Simulation summary

Calculations on cubic Ge3N4 (space group Fd-3m) (at the lattice parameters of Si3N4) with DFT-PBE yield a computed smallest direct gap of 2.905 eV.
Calculations on monoclinic Ga4SiO8 (space group C2/m) (1.5 GPa) with revTPSS yield an electron effective mass of 0.29 electron masses.